r2SCAN meta-GGA run on monoclinic Sn2Si4C5Ge (Pm, #6), ε_[100] = -1.2%, uniaxial finished: volume = 13.2 Å³/atom